DFT results

At the vdW-DF3-opt2 level, a (100) film of Hf2Si (about 10 Å thick) shows an E_vac − E_F of 3.34 eV.
According to HSE06, the (100) surface of FeSc₅ (No. 12) (5.1 Å thick layer) has an E_vac − E_F of 3.33 eV.
According to r2SCAN+D3(BJ), a 2D sheet of TaSiTe (No. 129) (3-layer) has an E_vac − E_F of 4.25 eV.
At the PBEsol level, a film, in (001) orientation, of PtCo₂ (thickness ≈ 11 Å, Rh substituted for the outermost Co) shows an E_vac − E_F of 5.30 eV.
At the mBEEF level, the (101) surface of Ti₂Te (No. 139) (13.0 Å thick layer) shows an E_vac − E_F of 2.72 eV.
At the r2SCAN level, the (100) surface of Al₃MoTi₂ (No. 65) (4.1 Å thick layer) shows an E_vac − E_F of 4.33 eV.
According to BLYP+D3, the (100) surface of Sr₃BaSb₂O (No. 107) (7.4 Å thick layer) has an E_vac − E_F of 1.85 eV.
At the HSE06 level, the (101̄1) surface of Co₆NbTa₆ (No. 166) (12.6 Å thick layer) shows an E_vac − E_F of 4.24 eV.
At the HSE06 level, the (110) surface of Zr2AuAg (P4/mmm) (8.6 Å film) shows an E_vac − E_F of 3.69 eV.
At the PBEsol level, the (010) surface of arsenopyrite-type FeAsTe (9.1 Å thick layer) shows an E_vac − E_F of 4.98 eV.
At the HSE06 level, the (110) surface of ordered ScIn₀.₈Ga₀.₂ (No. 123) (9.0 Å thick layer) shows an E_vac − E_F of 3.78 eV.
According to PBEsol, the (001) surface of Ni₈PtV₂ (No. 12) (10.8 Å thick layer) has an E_vac − E_F of 4.53 eV.
At the OFR2 level, the (110) surface of NiCuTe (F-43m) (10.2 Å film) shows an E_vac − E_F of 4.72 eV.
At the optB86b-vdW level, the (100) surface of NiLaSiN (No. 129) (9.5 Å thick layer) shows an E_vac − E_F of 3.29 eV.
According to LDA, the (100) surface of Y₅SiSe₄ (No. 87) (4.5 Å thick layer) has an E_vac − E_F of 2.82 eV.
According to r2SCAN, the (010) surface of CoPt3Ni2 (C2/m) (8.0 Å film) has an E_vac − E_F of 4.61 eV.